Calculated properties

| crystal | symmetry | functional | remark | result |
|---|---|---|---|---|
| Ga5H9 | I4mm | HSE06+D3 | doubtful: two programs disagree under rev-vdW-DF2 | unit-cell edge length a 8.806 Å; lattice parameter c 6.269 Å |
| Au3POSe3 | Cm | hybrid DFT (HSE06) | - | calculated band gap 0.00 eV |